{"formula": "Sr2MnZnO2Te2", "sg": "Cm", "xc": "GGA-PBEsol", "bulk modulus [GPa]": 51}
{"formula": "rhombohedral CaGa2B2O7", "sg": "R32", "case": "at 2 GPa", "xc": "GGA-PBEsol", "lowest optical phonon at the zone centre (negative if imaginary) [cm⁻¹]": -88.12, "mean electronic relative permittivity": 2.753, "long-wavelength refractive index (mean over directions)": 1.659, "birefringence (extraordinary less ordinary index)": -0.050}